5-layer stack of BN in Ab Ba Cb Bc Cb stacking, atomic planes listed from the bottom, A/B/C for anions and a/b/c for cations by rev-vdW-DF2 (remark: not checked against measurements) => vdW gap d_vdW between layers 1 and 2 from the bottom (atomic plane to atomic plane) 3.288 Å, vdW gap d_vdW between layers 2 and 3 from the bottom (atomic plane to atomic plane) 3.259 Å, vdW gap d_vdW between layers 3 and 4 from the bottom (atomic plane to atomic plane) 3.271 Å, vdW gap d_vdW between layers 4 and 5 from the bottom (atomic plane to atomic plane) 3.284 Å
lanthanum-doped Al0.67Sc0.33N, hexagonal BN-like polymorph with planarity enforced, 8.33% cation-site doping, epitaxial constraint: wurtzite-phase (0001), biaxial strain +1%, single quasirandom configuration, Al28Sc16La4N48 by r2SCAN+rVV10 (remark: not checked against measurements) => a-axis lattice parameter 3.363 Å, c-axis lattice parameter 4.638 Å